Ti2Ta2PtC3 (P63/mmc) by r²SCAN -> average volume per atom 12 Å³ per atom
CsCuSeS3 (P213) by r2SCAN+rVV10 -> net magnetic moment μ 0.0 Bohr magnetons per atom
K6Cd3V4S16 (I-43d) by HSE06 -> computed E_gap 2.2 eV
MgZrTiB6 (P6mm), spin-orbit: if heavy by r²SCAN -> ρph(300 K) along the best-conducting direction (r2SCAN, SOC-corrected where applicable) 5.71 micro-ohm cm, ρ_max/ρ_min over directions (r2SCAN, SOC-corrected where applicable) 1.50, r2SCAN Ziman electron-phonon resistivity at 77 K, SOC-corrected where applicable 0.21 micro-ohm cm, d ln ρe-ph/dT at T = 300 K (r2SCAN, SOC-corrected where applicable) 0.566 % per K, r2SCAN Drude scattering time τ of electrons at 300 K, including any SOC correction 51.2 fs, unscreened plasma frequency (r2SCAN, spin-orbit corrected where applicable) 3.86 eV
Li2ScTiB6 (P3m1) by r²SCAN -> average volume per atom 10 Å³ per atom
LaHfSi4C2N5 (Cmc21) by r²SCAN -> bulk modulus 211 GPa
LiCo3Ni4Si14 (Immm) by r²SCAN -> net magnetic moment μ 0.0 Bohr magnetons per atom
BeB2O4 (Pmn21) by r²SCAN -> bulk modulus 211 GPa
hexagonal delafossite CuScO2 by r2SCAN+rVV10 -> E_f -2.6 eV/atom
V4NiB4 (Immm), (1 2 1) slab, NM calculation by PBEsol -> vacuum work function 4.7 eV
Be2C (Fm-3m) by r2SCAN+rVV10 -> shear modulus μ 244 GPa, tensile modulus 526 GPa; vs observed: Young's modulus 314.4 GPa (CaF2 type)
SrMg3Ga2 (P6/mmm) by r2SCAN, from the optical spectrum -> intraband plasma energy ħω_p 5.39 eV
MgPtO2 (C2/m) by HSE06 -> E_f -1.4 eV/atom
PbCu2O2 (C2/c), temperature: 300 by Boltzmann equation in PET-MAD, on a structure that the potential relaxed and DFT didn't -> relative coherence contribution to the lattice thermal conductivity at 300 K (BTE, machine-learned potential) 4.94 %, relative contribution of four-phonon processes to the scattering of heat-carrying modes at 300 K, from the Boltzmann transport equation with a machine-learned potential 16.1 %, MFP below which phonons contribute 50% of κ_lat at 300 K (ML potential, BTE) 20.7 nm, BTE-calculated a-axis lattice thermal conductivity κL at T = 300 K using a machine learning potential (MLP) 3.65 W/mK, lattice thermal conductivity κb at 300 K from BTE calculations with an ML potential 2.87 W/mK, lattice thermal conductivity κL in the c direction at 300 K from the phonon BTE with a machine learning interatomic potential 3.51 W/mK
TaWSi4 (P4/mmm), (211) surface by r2SCAN+rVV10 -> vacuum work function 4.6 eV
LiSrO (P4/nmm) by r²SCAN -> shear modulus μ 26 GPa, tensile modulus 66 GPa
LuPb3 (Pm-3m) by r²SCAN -> net magnetic moment μ 0.0 Bohr magnetons per atom
SnTe (Pnma) by HSE06, on the structure from r2SCAN+rVV10, of the electrons alone, at long wavelengths -> HSE06 birefringence 0.682, HSE06 refractive index 4.387; vs observed: SnTe (Fm-3m): refractive index 6.5
CaCdZnSb2 (P3m1), temperature: 300, bands: hse06, carriers: electrons, doping: 19 by r2SCAN's bands fitted to HSE06's (with spin-orbit coupling) -> SOC-included HSE06 gap of the input bands 0.35 eV
half-Heusler LiInGe by r²SCAN -> average volume per atom 21 Å³ per atom
Y4NiRh3BiTe3 (R3m) by HSE06 -> computed E_gap 0.8 eV
SiTe (P-3m1) by r2SCAN+D4 -> computed minimum vertical gap between the valence and conduction bands 1.47 eV
Cu4AlSi (C2/m) by r²SCAN -> shear modulus μ 50 GPa, tensile modulus 134 GPa
MgMnO2 (R-3m), temperature: 300 by Boltzmann equation in PET-OMat, on a structure that the potential relaxed and DFT didn't -> relative coherence contribution to the lattice thermal conductivity at 300 K (BTE, machine-learned potential) 3.00 %, relative contribution of four-phonon processes to the scattering of heat-carrying modes at 300 K, from the Boltzmann transport equation with a machine-learned potential 9.0 %, MFP below which phonons contribute 50% of κ_lat at 300 K (ML potential, BTE) 17.6 nm, BTE-calculated a-axis lattice thermal conductivity κL at T = 300 K using a machine learning potential (MLP) 12.86 W/mK, lattice thermal conductivity κb at 300 K from BTE calculations with an ML potential 12.86 W/mK, lattice thermal conductivity κL in the c direction at 300 K from the phonon BTE with a machine learning interatomic potential 10.93 W/mK